Computed values

The (110) surface of Ca2PdIn (space group P4/mmm) (9.9 Å film) was studied in WC (remark: doubtful: it includes the strain energy of another functional's geometry), where its surface energy σ equals 0.72 J/m2.

The (11-20) surface of rhombohedral KMg2Cd2As3 (space group #166) (8.8 Å thick layer) was studied in PET-MAD-S 1.6 (machine-learned potential), where its surface energy σ equals 0.55 J/m2.

The (1 0 0) surface of monoclinic TaMo2Si6 (space group #12) (5.9 Å thick layer) was studied in vdW-DF3-opt1 (remark: doubtful: it includes the strain energy of another functional's geometry), where its surface energy σ equals 2.55 J/m2.

Within SevenNet-0 (machine-learned potential), the (11-20) surface of trigonal Ti3Co2Cu (space group #164) (8.4 Å thick layer) is found to have a surface energy σ of 1.25 J/m2.

The (010) surface of PdCo3SiGe3 (space group Cm) (8.9 Å film) was studied in GGA-PBEsol (remark: doubtful: the cell's symmetry or starting geometry may have kept it from a lower structure), where its surface energy σ equals 1.64 J/m2.

The (0 0 1) surface of orthorhombic Ti6CrGa5 (space group #71) (18.0 Å thick layer) was studied in r²SCAN, where its surface energy σ equals 1.64 J/m2.

The (0 1 0) surface of orthorhombic ordered Cd0.2Zn0.8Se0.8Te0.2 (space group #44) (4.1 Å thick layer) was studied in PET-MAD-S 1.6 (machine-learned potential), where its surface energy σ equals 0.33 J/m2.

The (11-20) surface of trigonal HfTa3C2As2 (space group #156) (8.3 Å thick layer) was studied in r2SCAN+SOC (remark: doubtful: it includes the strain energy of another functional's geometry), where its surface energy σ equals 2.42 J/m2.

Within PET-OMAD-S (machine-learned potential), the (1 1 0) surface of tetragonal CaSc2In3 (space group #123) (10.1 Å thick layer) is found to have a surface energy σ of 0.86 J/m2.

The (11-20) surface of AuIn2Sn2Sb (space group R-3m) (5.4 Å film) was studied in PET-OMat-S (machine-learned potential), where its surface energy σ equals 0.23 J/m2.

Within rev-vdW-DF2, the (1 1 0) surface of tetragonal W2MoGe2Si4 (space group #107) (4.6 Å thick layer) (remark: doubtful: it includes the strain energy of another functional's geometry) is found to have a surface energy σ of 2.16 J/m2.

Within r²SCAN, the (1 0 0) surface of monoclinic Cd2SnO4 (space group #12) (10.0 Å thick layer) is found to have a surface energy σ of 0.70 J/m2.

Within HSE, the (0 0 1) surface of monoclinic Sc2CrC2 (space group #12) (11.0 Å thick layer) (remark: doubtful: it includes the strain energy of another functional's geometry) is found to have a surface energy σ of 2.16 J/m2.

Within GGA-PBEsol, the (3 1 1) surface of alpha-Cr (6.4 Å thick layer) is found to have a surface energy σ of 4.02 J/m2. As measured, Cr (Im-3m) has a mean surface energy of 2.3 J/m² (solid at melting point).

Within r²SCAN, the (11-20) surface of trigonal RuCoCu2Al6 (space group #156) (8.2 Å thick layer) is found to have a surface energy σ of 1.70 J/m2.

Within GGA-PBEsol, the (10-10) surface of hexagonal CaSb (space group #194) (12.3 Å thick layer) (remark: doubtful: the k-mesh, or the interpolation on it, may be too coarse) is found to have a surface energy σ of 0.52 J/m2.

Within BLYP+D3, the (1 0 0) surface of orthorhombic ordered CdS0.5Te0.5 (space group #31) (8.7 Å thick layer) (remark: doubtful: it includes the strain energy of another functional's geometry) is found to have a surface energy σ of 0.48 J/m2.

Within vdW-DF-cx, the (1 1 0) surface of cubic ScIrBi (space group #216) (11.3 Å thick layer) (remark: doubtful: it includes the strain energy of another functional's geometry) is found to have a surface energy σ of 1.30 J/m2.

The (10-10) surface of trigonal ZrNiAuAl (space group #164) (11.0 Å thick layer) was studied in N12 (remark: doubtful: it includes the strain energy of another functional's geometry), where its surface energy σ equals 2.16 J/m2.

Within optB88-vdW, the (11-20) surface of trigonal WAlN2 (space group #156) (6.0 Å thick layer) (remark: doubtful: it includes the strain energy of another functional's geometry) is found to have a surface energy σ of 1.92 J/m2.

Within HSE12, the (1 0 0) surface of monoclinic CaLa2Ru (space group #12) (18.8 Å thick layer) (remark: doubtful: it includes the strain energy of another functional's geometry) is found to have a surface energy σ of 0.39 J/m2.

The (10-10) surface of hexagonal Hf6AuAs2 (space group #189) (12.8 Å thick layer) was studied in MACE-MPA-0 (machine-learned potential), where its surface energy σ equals 1.37 J/m2.

Within MACE-MPA-0 (machine-learned potential), the (1 1 1) surface of δ-TiH2 (7.6 Å thick layer) is found to have a surface energy σ of 1.43 J/m2.

The (11-20) surface of rhombohedral Ba2Pt6GeAs (space group #166) (10.0 Å thick layer) was studied in r²SCAN, where its surface energy σ equals 0.89 J/m2.

The (0 1 0) surface of orthorhombic ordered Cs0.5Rb0.5PbBi (space group #44) (10.5 Å thick layer) was studied in PET-OMAD-S (machine-learned potential), where its surface energy σ equals 0.19 J/m2.

The (010) surface of W2MoVO8 (space group Cmm2) (3.4 Å film) was studied in GGA-PBEsol (remark: doubtful), where its surface energy σ equals 1.43 J/m2.

Within r²SCAN, the (0 1 0) surface of orthorhombic CaAg2GeF8 (space group #65) (7.6 Å thick layer) is found to have a surface energy σ of 0.11 J/m2.

Within PET-MAD-S 1.6 (machine-learned potential), the (1 0 0) surface of monoclinic Y2Al3Si2 (space group #12) (14.9 Å thick layer) is found to have a surface energy σ of 1.22 J/m2.

Within GGA-PBEsol, the (1 1 0) surface of monoclinic Mg3Y4Ru2 (space group #10) (13.6 Å thick layer) is found to have a surface energy σ of 1.26 J/m2.

Within r2SCAN+SOC, the (0 1 0) surface of monoclinic ThTlTe2Br (space group #11) (6.7 Å thick layer) (remark: doubtful: it includes the strain energy of another functional's geometry) is found to have a surface energy σ of 0.38 J/m2.

Within PET-MAD-S 1.6 (machine-learned potential), the (1 0 1) surface of tetragonal Tl2PtCl4Br2 (space group #139) (5.7 Å thick layer) is found to have a surface energy σ of 0.09 J/m2.

The (10-10) surface of hexagonal Zr2Ta3Ir (space group #194) (14.3 Å thick layer) was studied in r2SCAN+SOC, where its surface energy σ equals 2.53 J/m2.